At the r2SCAN level, Sr2Pd3Ge4Si (P-4m2) shows a nearest-neighbour Pd–Ge distance of 2.51 Å, a nearest-neighbour Ge–Si distance of 2.60 Å and a nearest-neighbour Sr–Ge distance of 3.30 Å.
According to r2SCAN, Sr2Ni2Rh (Immm) has a shortest Ni–Ni bond length of 2.43 Å, a nearest-neighbour Ni–Rh distance of 2.50 Å and a nearest-neighbour Sr–Rh distance of 3.10 Å.
At the r2SCAN level, VRu2Ir (Amm2) shows a nearest-neighbour V–Ru distance of 2.63 Å and a nearest-neighbour V–Ir distance of 2.64 Å.
According to r2SCAN, Gd2MgRhO6 (P21/c) has a nearest-neighbour Rh–O distance of 1.98 Å, a nearest-neighbour Mg–O distance of 2.03 Å and a nearest-neighbour Gd–O distance of 2.29 Å.
At the r2SCAN level, Sc4Os7Ge6 (Im-3m) shows a nearest-neighbour Os–Ge distance of 2.49 Å and a nearest-neighbour Sc–Os distance of 2.88 Å.
According to r2SCAN, Pd3Cu2B (Cmmm) has a nearest-neighbour Pd–B distance of 2.11 Å and a shortest Cu–Cu bond length of 2.48 Å.
At the r2SCAN+rVV10 level, Ca2LaSe3 (P-3m1) shows a nearest-neighbour Ca–Se distance of 2.95 Å and a nearest-neighbour La–Se distance of 3.05 Å.
At the r2SCAN+rVV10 level, Rb2MgCdCl6 (R-3m) shows a nearest-neighbour Mg–Cl distance of 2.47 Å, a nearest-neighbour Cd–Cl distance of 2.57 Å and a nearest-neighbour Rb–Cl distance of 3.57 Å.
According to r2SCAN, Sc6Pd5Ge (Immm) has a nearest-neighbour Sc–Pd distance of 2.83 Å and a nearest-neighbour Sc–Ge distance of 2.87 Å.
At the r2SCAN+U level, Li21Fe4O16 (C2) shows a nearest-neighbour Li–O distance of 1.83 Å and a nearest-neighbour Fe–O distance of 1.89 Å.
According to r2SCAN, Mg6Ga5Al (Immm) has a nearest-neighbour Mg–Ga distance of 2.87 Å and a nearest-neighbour Ga–Al distance of 2.90 Å.
At the r2SCAN+rVV10 level, BaSrCa2Sb2O (I4mm) shows a nearest-neighbour Ca–O distance of 2.42 Å, a nearest-neighbour Sr–O distance of 2.62 Å, a nearest-neighbour Ba–O distance of 3.11 Å and a nearest-neighbour Ca–Sb distance of 3.28 Å.
At the r2SCAN+U level, LiSrFeF6 (P21/c) shows a nearest-neighbour Fe–F distance of 1.90 Å, a nearest-neighbour Li–F distance of 1.91 Å and a nearest-neighbour Sr–F distance of 2.42 Å.
According to r2SCAN+rVV10, La3BiPN (P21/m) has a nearest-neighbour La–N distance of 2.24 Å, a nearest-neighbour La–P distance of 2.86 Å and a nearest-neighbour La–Bi distance of 3.28 Å.
At the r2SCAN+rVV10 level, C7H4FeN3O2S2 (P-1) shows a nearest-neighbour C–H distance of 1.08 Å, a nearest-neighbour O–N distance of 1.16 Å, a nearest-neighbour C–N distance of 1.33 Å, a shortest C–C bond length of 1.38 Å, a nearest-neighbour Fe–N distance of 1.67 Å and a nearest-neighbour C–S distance of 1.72 Å.
At the r2SCAN level, Ca2Pt3Ga4Ge (P-4m2) shows a nearest-neighbour Pt–Ga distance of 2.46 Å, a nearest-neighbour Ga–Ge distance of 2.58 Å and a nearest-neighbour Ca–Ga distance of 3.21 Å.
At the r2SCAN level, HfTi3Ta (P-1) shows a shortest Ta–Ta bond length of 2.71 Å, a shortest Ti–Ti bond length of 2.74 Å and a nearest-neighbour Hf–Ti distance of 2.89 Å.
According to r2SCAN+rVV10, Y4AlTe3 (Cmmm) has a nearest-neighbour Y–Al distance of 2.91 Å and a nearest-neighbour Y–Te distance of 3.07 Å.
At the r2SCAN+U level, FrCo2F6 (Imma) shows a nearest-neighbour Co–F distance of 1.90 Å and a nearest-neighbour Fr–F distance of 3.13 Å.
According to r2SCAN+U, Ra2VSi2O8 (P4bm) has a nearest-neighbour Si–O distance of 1.59 Å, a nearest-neighbour V–O distance of 1.63 Å and a nearest-neighbour Ra–O distance of 2.70 Å.
According to r2SCAN+rVV10, CaMgSb2 (Pnma) has a nearest-neighbour Mg–Sb distance of 2.87 Å, a shortest Sb–Sb bond length of 2.92 Å and a nearest-neighbour Ca–Sb distance of 3.26 Å.
According to r2SCAN+U+rVV10, bismuth manganese oxynitrate (P312) has a nearest-neighbour N–O distance of 1.25 Å, a nearest-neighbour Mn–O distance of 1.85 Å and a nearest-neighbour Bi–O distance of 2.12 Å.
At the r2SCAN+rVV10 level, Tl3PaV2Se6 (C2/m) shows a nearest-neighbour V–Se distance of 2.66 Å, a nearest-neighbour Pa–Se distance of 2.77 Å and a nearest-neighbour Tl–Se distance of 3.22 Å.
According to r2SCAN, MnFe2Ge2 (Pmma) has a nearest-neighbour Fe–Ge distance of 2.41 Å, a shortest Fe–Fe bond length of 2.51 Å and a shortest Mn–Mn bond length of 2.58 Å.